{"formula": "La6Co3Zn", "sg": "P21/m", "xc": "r2SCAN", "field gradient Vzz (Zn) [×10²¹ V/m²]": 3.10, "field gradient's asymmetry (Zn)": 0.85, "quadrupole coupling size (Zn) [MHz]": 9.15, "highest NQR line (Zn) [MHz]": 2.48}